ScZrZn4 (Immm)
functional: r2SCAN
interband ε2 (0.5 eV): 47
interband ε2 (0.75 eV): 35
interband ε2 (1 eV): 32
interband ε2 (1.25 eV): 20
interband ε2 (1.5 eV): 21
interband ε2 (2 eV): 12